With r²SCAN, we obtain for the recoil ejection of GaCl from the surface of (110)-oriented GaAs with 1.5 × 10¹⁴ chlorine atoms/cm² added to its bare surface (entire GaCl fragment knocked perpendicularly away from the surface, initially held by 3 Ga–As bonds with its Ga atom 1.79 Å lower than the highest atom, lateral cell area 1.35 nm², 0 K) a ⟨d(Ga-As)⟩ to the surface before the kick of 2.48 Å, an intra-group Ga-Cl bond length in the unkicked structure of 2.18 Å, an initial net Bader charge of the group of 0.32 e, a net Bader charge of the kicked gallium atom prior to recoil of 0.93 e and a mean Bader charge ⟨q_As⟩ of its bonding partners before the recoil of -0.45 e.